First-principles data

Ru2AlGeSi (#123)
functional: r2SCAN meta-GGA
shear modulus: 112 GPa
Young's modulus: 281 GPa

K2Zn(N3)N (#12)
functional: r²SCAN+rVV10
shear modulus: 13 GPa
Young's modulus: 33 GPa